Calculated properties

Crystal  Symmetry  System  Functional  Remark  Result
L12 Ir$_3$Ta  Pm$\bar{3}$m, no. 221  (311) surface, film 3.5 angstroms in thickness  LDA  -  density of states N(E) averaged over approximately E$_F$ ± 0.2 eV 1.380 states/eV per atom
ScNbO4  C2/m  (110) surface, 3.7 Å film  MACE-MPA-0 (machine-learned potential)  -  E$_{surf}$ 0.59 J m-2
AuNb$_2$Ta$_3$  Cmmm, no. 65  -  SevenNet-l3i5 (machine-learned potential)  -  bulk modulus K 188 GPa
AlAuS$_2$  R$\bar{3}$m, no. 166  -  DD-r2SCANH  -  computed width of the largest electronic gap close to E$_F$ 2.948 eV; computed gap between the highest occupied and lowest unoccupied levels 2.948 eV
AlGaInP$_3$  Cmc2$_1$, no. 36  -  r²SCAN  -  formation enthalpy -0.53 eV per atom
CsH$_6$KSi  F$\bar{4}$3m, no. 216  H$_{i}^{0}$, 72-atom simulation cell, with respect to the elemental phases  MACE-MPA-0 (machine-learned potential)  -  defect formation energy 0.28 eV
HfSTe$_3$W  Cm, no. 8  -  BEEF-vdW  doubtful: the cell and its end members may not have kept one structure  energy of mixing ΔE$_{mix}$ (reference states: WHfTe$_4$ and WHfS$_4$, both in space group Cm) 23.19 meV per atom
AgAu$_2$  I4/mmm, no. 139  (001) surface, film 18.4 angstroms in thickness  LDA  -  density of states N(E) averaged over approximately E$_F$ ± 0.2 eV 0.295 states/eV per atom
AgCd$_2$GaSe$_4$  Cm, no. 8  (010) surface, film 8.4 angstroms in thickness  r²SCAN  -  ionization potential 5.75 eV
ScAsTe  -  (010) film, about 8 Å thick (on the ordered crystal's own axes), with Bi for the outermost As  LDA  -  work function Φ 4.52 eV
Ge$_2$Ir$_2$U  P4/nmm, no. 129  (100) surface, film 6.2 angstroms in thickness  LDA  not the ground state  net magnetic moment μ 0.32 μB/atom
Au$_2$V$_3$  I4/mmm, no. 139  (110) surface, film 6.5 angstroms in thickness  HISS  -  density of states N(E) averaged over approximately E$_F$ ± 0.2 eV 0.462 states/eV per atom
Mg4PdAg2  R-3m  Pt substituting for Ag, 1 in 8  PET-MAD-S 1.6 (machine-learned potential)  -  substitution energy -1.65 eV
BaPdSi$_3$  I4mm, no. 107  (100) surface, film 4.4 angstroms in thickness  GGA-PBEsol  -  computed band gap E$_g$ 0.00 eV
Ga$_4$GeLaRhSi  P4mm, no. 99  -  LDA  -  formation enthalpy -0.55 eV per atom
CdSe  P4$_2$/mnm, no. 136  (100) surface, film 11.1 angstroms in thickness  HISS  doubtful: it includes the strain energy of another functional's geometry  E$_{surf}$ 0.23 J m-2
Ge2Sn3SiC6  P1  -  r²SCAN  -  formation enthalpy 0.75 eV per atom
VSn3S6Se2  Cm  neutral Se-on-Sn antisite (next to 4 S and 2 Se), 24-atom cell  r²SCAN  -  mean outward relaxation of the nearest neighbours around the defect -0.031 Å; maximum atomic displacement in the host lattice 0.284 Å
CoNi$_2$V$_3$  P4/mmm, no. 123  (110) surface, film 8.9 angstroms in thickness  r²SCAN  -  E$_{surf}$ 2.92 J m-2
Cu$_2$Nb  P6/mmm, no. 191  (11$\bar{2}$0) surface, film 10.6 angstroms in thickness  HSE  -  computed band gap E$_g$ 0.00 eV
CsRbTe  P4/nmm  neutral Rb-on-Cs antisite, 24-atom cell  vdW-DF3-opt2  -  computed width of the largest electronic gap close to E$_F$ 1.645 eV; computed gap between the highest occupied and lowest unoccupied levels 1.645 eV
AgAu$_2$SrZn$_2$  P$\bar{3}$m1, no. 164  (10$\bar{1}$0) surface, film 7.7 angstroms in thickness  r²SCAN  -  density of states N(E) averaged over approximately E$_F$ ± 0.2 eV 0.357 states/eV per atom
Ge$_4$Si$_5$Sn$_3$  Pm, no. 6  Ge$_{Si}^{0}$ (site 3 of 5), 24-atom simulation cell, with respect to the elemental phases  HSE  doubtful: it includes the strain energy of another functional's geometry  defect formation energy -0.08 eV
Be$_2$HgSe$_4$Zn  Cm, no. 8  (010) surface, film 5.8 angstroms in thickness  HSE  -  ionization potential 6.32 eV
IrPtSi  F$\bar{4}$3m, no. 216  As$_{Si}$, 1 of 8 replaced  r²SCAN  -  substitution energy 1.69 eV
Ir3Si  I4/mcm  Pd substituting for Ir (13-fold site), 1 in 24  HSE  doubtful: it includes the strain energy of another functional's geometry  substitution energy 0.47 eV
InGa2Sb3  Cmc21  -  r²SCAN  -  computed band gap E$_g$ 0.15 eV
lithium azide (LiN3)  C2/m  (010) surface, 9.9 Å film  optB86b-vdW  doubtful: it includes the strain energy of another functional's geometry  E$_{surf}$ 0.35 J m-2
Ga$_2$In$_2$SSe$_3$  P3m1, no. 156  V$_{Ga}^{0}$ (site 1 of 2), supercell of 32 atoms  r2SCAN+D3(BJ)  -  mean outward relaxation of the nearest neighbours around the defect -0.035 Å; maximum atomic displacement in the host lattice 0.576 Å
lacunar spinel GaS$_8$Ti$_4$  -  (001) surface, film 14.8 angstroms in thickness  MS-B86bl  doubtful: it includes the strain energy of another functional's geometry  E$_{surf}$ 0.19 J m-2
Ge$_3$LaOs  I4mm, no. 107  (100) surface, film 8.8 angstroms in thickness  GGA-PBEsol  doubtful  density of states N(E) averaged over approximately E$_F$ ± 0.2 eV 0.512 states/eV per atom
CCo$_2$CrGa  P4/mmm, no. 123  -  PBEsol+DMFT  -  largest long-lived d-shell local moment in the paramagnetic state 1.034 μ_B; highest instantaneous on-site magnetic moment of the d electrons 2.149 μ_B